Q: What does LAK give for K$_{3}$B$_{6}$O$_{10}$Cl (KBOC) (R3m, No. 160)?
A: The formation energy is -2.5 eV/atom.

In the lab, HgIn2Te4 (I-4) shows a band gap of 0.86 eV (defect chalcopyrite (uncertain), 298 K).
Task: estimate the r2SCAN+rVV10, corrected for spin-orbit coupling result for defect chalcopyrite HgIn$_{2}$Te$_{4}$ (I$\bar{4}$, No. 82).
Answer: calculated energy gap 0.7 eV

Q: What does r2SCANh give for ordered Ba$_{0.6}$Sr$_{0.4}$TiO$_{3}$ (C2/m, No. 12)?
A: The high-frequency dielectric constant is 5.47.

Task: estimate the HSEsol result for Bi$_{2}$Ge$_{3}$O$_{9}$ (P6$_{3}$/m, No. 176).
Answer: single-crystal elastic constant C33 75.4 GPa, single-crystal elastic constant C44 30.2 GPa and single-crystal elastic constant C66 48.1 GPa